Calculated properties

Crystal & Case & Theory & Remark & E$_{tot}$ w.r.t. the polar form [meV per 4-atom cell] \\
\hline
Janus monolayer SiGeS$_2$ of SnS type with Si–S in the top sublayer and Ge–S in the bottom sublayer & polar displacement along the cell diagonal, own relaxed lattice & r2SCAN+rVV10 & not checked against measurements; the gap closes away from the polar form, so it's sensitive to the k-mesh & 287.01 \\